Simulation summary

RPBE predicts that a 2-atom Ni cluster on W(110) (lowest form found, unreacted with the surface) (remark: the same calculation in r2SCAN+rVV10 missed its lab check) has a binding energy per atom against isolated adatoms (positive if bound) of 0.08 eV, an energy to detach one atom as an isolated adatom of 0.16 eV, an energy per atom relative to the bulk metal of -0.26 eV and a binding energy per atom against free atoms (positive if bound) of 4.39 eV. r2SCAN-D4//ωB97X-D3(BJ) gives the gas-phase dissociative electron attachment e⁻ + HfCp(OH)3 → HfCp(OH)2 + OH⁻ (remark: not checked against measurements) a thermochemical threshold energy at 0 K of 3.63 eV. r2SCAN meta-GGA predicts that Ti migration by the vacancy mechanism in TaC (Fm-3m) (on Ta's site, paired with a vacancy of Ta) (remark: not checked against measurements) has a solute-vacancy binding energy (positive if they attract) of -0.09 eV. ωB97M-V//ωB97X-D3(BJ) gives gaseous ReO2F2 (name: difluorodioxorhenium) (remark: not checked against measurements; unsure, as CCSD(T) disagrees) a vertical ionization energy of 10.39 eV. r2SCAN meta-GGA gives the Σ51 (551)[1-10] symmetric tilt grain boundary in fluorite CoSi2 (remark: not checked against measurements; may include another fault beside the boundary; a lower structure may exist; may depend on the cell's size) a work of separation of 2.86 J/m². PBEsol on rescaled r2SCAN geometries gives Cl at an interstitial site in cubic scandium trialuminide (Pm-3m, No. 221) (other low-energy Cl position, 3 Al + 1 Sc coordination, distance to nearest ideal Al site 1.67 Å) (remark: not checked against measurements) a relative energy (above r2SCAN's most stable site, which has Cl next to 4 Al and 2 Sc, host Al displaced off the lattice sites; without zero-point energy) of 0.04 eV. r2SCAN ΔSCF on r2SCAN+rVV10 geometries predicts that a Hf atom (in C7H12HfN; bonded to H, N and 5 C, and to O of the surface) of the adsorbed product of the step O-Hf(C5H5)(NMe2)2* + H2 → O-HfH(C5H5)(NMe2)* + HNMe2 (earlier: HfCp(NMe2)3 binds at O-H and loses NMe2 as HNMe2) on α-cristobalite SiO2(101) with 4.9 single silanols per nm² (coverage 0.61 per nm²) (remark: not checked against measurements; the product may have lower forms; less sure for a transition metal in a compound) has a core-level Hf 4f7/2 binding-energy shift (relative to Hf bonded to 3 N and 5 C in gaseous HfCp(NMe2)3) of 1.11 eV, an initial-state part of the Hf 4f7/2 shift (relative to Hf bonded to 3 N and 5 C in gaseous HfCp(NMe2)3) of 1.43 eV and a final-state (screening) part of the Hf 4f7/2 shift (relative to Hf bonded to 3 N and 5 C in gaseous HfCp(NMe2)3) of -0.32 eV. LC-ωPBE-D3(BJ)/SMD//B3LYP-D4 with no outer waters predicts that the aqueous conversion of [Ce(NH2OH)(H2O)7]³⁺ (dodecahedral, doublet, ligand bound by 1 O on N, protonated at amine N) to [Ce(NH2OH)(H2O)6]³⁺ (capped trigonal prismatic, doublet, ligand bound by 1 O on N, protonated at amine N) (balanced by liquid water; ligand, in any protonation state: hydroxylamine) (remark: not checked against measurements) has a standard Gibbs energy change at 25 °C of -1.8 kJ/mol. r2SCAN on r2SCAN+rVV10 geometries gives one N2 molecule in fluorosilicate glass (SiOF) with 7% F (modelled as Si36F8O68) (at one cell's bottleneck, centred 2.49 Å from the nearest atom of the undisturbed glass, closest contact N to F 2.69 Å) (remark: not checked against measurements; the glass is a bond-switching model) a barrier to permeation (highest point of the easiest path through the glass, relative to the free gas) of 0.38 eV and a barrier to diffusion (highest point of the easiest path through the glass, relative to the lowest site) of 0.44 eV. r2SCAN-D4//ωB97X-D3(BJ) gives the gas-phase dissociative ionization e⁻ + ZnH(NH2) → Zn(NH2)⁺ + H + 2 e⁻ (remark: not checked against measurements) a thermochemical threshold energy at 0 K of 11.54 eV. rev-vdW-DF2//r2SCAN+rVV10 predicts that the reaction Hf(NMe2)4 → Hf(NMe2)3* + NMe2* (Hf(NMe2)4 = tetrakis(dimethylamido)hafnium) at a full inhibitor layer of HCOOH (bound by HCOOH → CHO2* + ½ H2; 7.6 per nm²), less one molecule per cell, on clean Ru(0001) (lateral cell area: 1.57 nm²) (remark: not checked against measurements; the inhibitors move aside, over an unknown barrier) has a transition-state energy (relative to the separated reactants) of 0.55 eV, an activation barrier (from the adsorbed state) of 1.32 eV, a shift of the transition-state energy by the inhibitor (inhibited less uninhibited surface, each at its best site) of 3.11 eV and a reaction energy (from the separated reactants to the adsorbed products) of -0.57 eV. DD-PBE0 predicts that oxygen interstitial (O_i) in amorphous In-Zn oxide with In:Zn = 1:5 (at a site where it rests at charge 0 as a peroxide ion, with O bonded to Zn at 1.96 Å, Zn at 2.01 Å, Zn at 2.17 Å, and O bonded to Zn at 2.05 Å, In at 2.20 Å) (remark: a learned potential made the glass; not checked against measurements, and a related check on crystals missed; a single hole may be bound too weakly; one site in one model; a lower form of another sort isn't counted) has an effective correlation energy U of -0.92 eV. ωB97M-V//ωB97X-D3(BJ) gives dissociative electron ionisation of an isolated NbO(OH)3 molecule into NbO(OH)2⁺, neutral OH and 2 outgoing electrons (remark: not checked against measurements) a thermochemical threshold energy at 0 K of 12.73 eV. ωB97M-V//PBE0-D3(BJ) gives the gas-phase reaction RuCpEt(CO)2 → RuEt(CO)2 + Cp (remark: not checked against measurements; unsure, as CCSD(T) disagrees) a bond dissociation enthalpy at 298 K of 369.5 kJ/mol, a Gibbs energy of reaction at 298 K and 1 bar of 307 kJ/mol, a Gibbs energy of reaction at 500 K and 1 bar of 264 kJ/mol and a Gibbs energy of reaction at 700 K and 1 bar of 222 kJ/mol. rev-vdW-DF2 predicts that an adlayer of NO on Ni(111) (0.85 nm² cell) (remark: not checked against measurements; lies above a mixture of thinner and denser layers in rev-vdW-DF2) has a mean adsorption energy per adsorbate (negative if bound) (10.6 per nm²) of -2.45 eV. rev-vdW-DF2 predicts that the reaction Ti(N(CH3)2)2(NH3)(Cp)* → Ti(N(CH3)2)2(NH2)(Cp)* + H* on N/Ti-terminated TiN(100) (remark: this method puts whole depositions too far uphill) has a reaction energy (each species adsorbed separately) of -0.43 eV. a collision-limit estimate on ωB97M(2)//PBE0-D3(BJ) predicts that the gas-phase reaction TaCl5(thf) → TaCl5 + THF (thf: tetrahydrofuran) (remark: not checked against measurements) has a log10 of an upper bound on the high-pressure rate constant in s⁻¹ (200 °C) of 6.7, a log10 of an upper bound on the high-pressure rate constant in s⁻¹ (300 °C) of 8.8 and a log10 of an upper bound on the high-pressure rate constant in s⁻¹ (400 °C) of 10.2. ωB97X-D3(BJ) gives gaseous RhH(PF3)2⁻ (doublet, anion of: hydridobis(trifluorophosphine)rhodium) a Hirshfeld charge on the Rh atom of -0.15 e, a Hirshfeld charge on the H atom of -0.16 e, a Hirshfeld charge on each trifluorophosphine ligand of -0.34 e, a Hirshfeld spin population on the Rh atom of 0.63, a Hirshfeld spin population on the H atom of 0.11 and a Hirshfeld spin population on each trifluorophosphine ligand of 0.13. optB88-vdW on rev-vdW-DF2 geometries gives an ordered monolayer of the thiol C6H6S (R-SH → RS* + ½ H2, R = phenyl) on bare Cu(111) (5.21 molecules per nm², 2 per cell) (remark: not checked against measurements; noisy by about 0.05 eV) a work function of the uncoated surface of 5.08 eV. ωB97M-V//ωB97X-D3(BJ) predicts that the gas-phase dissociative ionization e⁻ + MgMe2 → MgMe⁺ + CH3 + 2 e⁻ (remark: not checked against measurements) has a thermochemical threshold energy at 0 K of 9.34 eV. r2SCAN on PBEsol geometries gives randomly placed C atoms on N sites in ZrN (Fm-3m) (2.9 per 100 lattice sites, or 6% of the N sites) a rough share of the projected density of states at the Fermi level (on Zr) of 82 %, a rough share of the projected density of states at the Fermi level (on N) of 17 % and a rough share of the projected density of states at the Fermi level (on C) of 1 %. transition-state theory on optB88-vdW//r2SCAN+rVV10 gives the reaction C2F3O2* + H2 → CF3COOH + H* at a full inhibitor layer of CF3COOH (bound by CF3COOH + OH* → C2O2F3* + H2O; 3.6 per nm²) on a-Al2O3 with a surface OH coverage of 7.2 per nm² (10 Pa gas pressure, 1.11 nm² cell) (remark: r2SCAN+rVV10 missed its lab check on layers' densities and losses; one patch of a glass that a learned potential made; the slab has a lower form) a Arrhenius activation energy of the reaction from the adsorbed state (250 °C) of 1.99 eV, a log10 of the rate constant of the reaction from the adsorbed state in s⁻¹ (250 °C) of -7.8, a log10 of the reverse rate constant in s⁻¹ (250 °C) of 6.8, a Arrhenius activation energy of desorption of the gaseous product (250 °C) of 0.89 eV, a log10 of the rate constant of desorption of the gaseous product in s⁻¹ (250 °C) of 8.5 and a log10 of the reaction probability per collision (250 °C) of -20.9. HSE06 (partly with r2SCAN force constants) + T-matrix and Boltzmann transport predicts that Cu incorporated on the In sublattice in cubic indium phosphide (F-43m, No. 216) (charge state -2, free-carrier scattering neglected, defect concentration 1 × 10²⁰ cm⁻³) (remark: the same calculation in r2SCAN missed its lab check on dopants that give free carriers; the defect's scattering is probably a little low; the change in the bonds probably reaches beyond the atoms calculated) has a lattice thermal conductivity at 300 K (free paths limited by boundaries to 20 nm) of 4.41 W/(m K), a lattice thermal conductivity at 300 K (free paths limited by boundaries to 100 nm) of 11.2 W/(m K) and a lattice thermal conductivity at 300 K (free paths limited by boundaries to 1000 nm) of 26.4 W/(m K). scalar-relativistic MP2 predicts that a single gas-phase pair of neutral Na and Cs atoms (lowest-energy state found, zero impact parameter, as a function of c.m. collision energy) (remark: not checked against measurements) has a distance of closest approach (at 1000 eV) of 0.526 Å.